SiO2(101) (α-cristobalite, single SiOH: 4.9 nm⁻²), C atom (in C6H18ClInSbSi2; bonded to 3 H and Si; one of 6 alike) of the adsorbed product of the step O-InCl2* + Sb(SiMe3)3 → O-InCl(Sb(SiMe3)2)* + SiMe3Cl (earlier: InCl3 monomer binds at O-H and loses Cl as HCl), surface coverage 0.61 nm⁻²; r2SCAN+rVV10 (remark: the product may have lower forms); carbon–hydrogen bond length 1.09 angstrom; carbon–silicon bond length 1.87 angstrom; z coordinate relative to the highest non-hydrogen atom of the slab without adsorbate 5.3 angstrom